Compound	Symmetry	Case	Functional	Remark	Result
elementary step CHCHCCHCH* + * → CHCHCCHC* + H* on NiAl(100) with Al termination	-	-	harmonic transition-state theory on rev-vdW-DF2	this method missed its lab check on barriers	log10(k$_{1}$/s⁻¹), forward step, T = 200 °C -7.5; log10(k$_{1}$/s⁻¹), forward step, T = 300 °C -3.9; log10(k$_{1}$/s⁻¹), forward step, T = 400 °C -1.3; common logarithm of the rate constant of the back reaction in s⁻¹ per site, at 300 °C and unit coverages 2.9
rutile tin dioxide	P4$_{2}$/mnm	pair made of H in an interstitial position and substitutional Ga on the Sn site, charge +1, spin 1/2, about C1 symmetry, nucleus: Sn with 6 O at 2.03 to 2.22 Å, 4.9 Å from the atom with the most spin	DD-PBE0 on HSE06 geometries	-	Voronoi spin population of the atom 0.000 electrons
a-InGaZnO$_{4}$ (cooling rate 3 K/ps)	-	O atom (bonded to 1 In, 1 Ga and 1 Zn at 1.88 to 2.05 Å), defect-free, quenched sample 6	r2SCAN with semicore states	such values missed their lab check; a learned potential made the glass	¹⁷O quadrupole coupling constant (C_Q) 5.93 MHz
sphalerite-type ZnO with Si occupying 2.08% of the cation sublattice and compensating vacancies occupying 2.08% of it	-	stress-free, one quasi-random Zn46SiO48 cell	DFT-LDA	not checked against measurements	energy relative to the wurtzite phase 15.0 meV per formula unit
amorphous In-Ga oxide (In:Ga = 1:2)	-	In atom (bonded to 5 O at 2.08 to 2.24 Å), defect-free, quenched sample 5	LAK on r2SCAN geometries	such values missed their lab check, which had only other elements; a learned potential made the glass	C_Q (e²qQ/h) of ¹¹⁵In -141 MHz
amorphous Si$_{3}$N$_{4}$ with 4.3 NH$_{2}$/nm² and 4.3 NH/nm²	-	band of the antisymmetric N-H stretch of hydrogen-bonded NH2 bonded to Si (one mode per cell) at the reacting site before the step N-H* + Hf(NMe2)4 → N-Hf(NMe2)3* + HNMe2, 1.2 nm² cell	DFT (PBEsol)	not checked against measurements; one small patch, and a learned potential made the glass; rough, from few k-points	total in-plane IR intensity per cell (both components added) 97 km/mol
monoclinic hafnium oxide	P2$_{1}$/c	pair made of Cu in an interstitial position and substitutional Ba on the Hf site, in its lowest form at each charge	HSE06 hybrid DFT	the supercell may bias an open shell's anisotropy; not checked against measurements	defect level E(0/-1) − E$_{v}$, hydrostatic strain with ΔV/V₀ = -1.5% 2.816 eV; defect level E(0/-1) − E$_{v}$, hydrostatic strain with ΔV/V₀ = +1.5% 2.926 eV; (0/-1) charge transition level above the VBM at +2% biaxial strain in the (001) plane 2.842 eV; thermodynamic transition level ε(0/-1) relative to the valence band maximum, uniaxial stress along [100] giving -1% strain 2.821 eV; thermodynamic transition level ε(0/-1) relative to the valence band maximum, uniaxial stress along [100] giving +1% strain 2.922 eV
orthorhombic antimony trisulfide	-	substitutional Nb on the Sb site, on the 4c site with 5 S neighbours at a mean 2.70 Å	DD-RSH-CAM	less sure for a partly filled d or f shell	double donor level (1+/2+) above E$_{v}$ 0.96 eV; double donor level (1+/2+) below E$_{c}$ 0.85 eV; donor level (0/1+) above E$_{v}$ 1.23 eV; donor level (0/1+) below E$_{c}$ 0.58 eV; transition level (2-/0) above E$_{v}$ 1.47 eV; transition level (2-/0) below E$_{c}$ 0.34 eV
alpha-quartz germanium dioxide	P3$_{1}$21	Ge vacancy, net spin 1 μB at charge -3 and 0 μB at charge -4	DD-r2SCAN	one charge is never the lowest (negative U); an unsure charge correction; such values missed their lab check	vertical PL energy, conduction band electron captured by the defect at q = -3 0.58 eV; vertical absorption energy for exciting an electron from the defect at charge -4 to the conduction band 4.87 eV; vertical photoluminescence energy for hole capture at charge -4 2.95 eV; vertical photoionisation energy for hole release from charge state -3 7.25 eV
wurtzite beryllium oxide	-	N in an interstitial position, charge -1	DFT (PBEsol)	-	minimum principal value of the onsite force-constant tensor Φ$_{ii}$ of the nitrogen atom 17.5 eV/Å²; middle eigenvalue of the on-site force-constant matrix of N 33.7 eV/Å²; N self-force constant along the stiffest principal axis 46.9 eV/Å²
monolayer ZrSSe on monolayer HfSe$_{2}$, Se-Zr-S from the bottom, in AbC BcA stacking	-	sites lettered from the bottom, anions in capitals, strained to a common lattice	optB86b-vdW	not checked against measurements	out-of-plane potential difference (top minus bottom, in vacuum) 11.6 mV; rigid-layer shear mode frequency 10.0 1/cm; rigid-layer breathing mode frequency 30.3 1/cm
silicon (100)-(2×1) surface with one OH group and one hydrogen atom per dimer and the groups lined up on one side of the row	-	band of the bend of OH bonded to Hf and Si (one mode per cell) at the reacting site before the step O-H* + O-HfCl3* → (O)2HfCl2* + HCl (earlier: HfCl4 binds at O-H and loses Cl as HCl), 1.2 nm² cell	DFT (PBEsol)	not checked against measurements; rough, from few k-points	total in-plane IR intensity per cell (both components added) 110 km/mol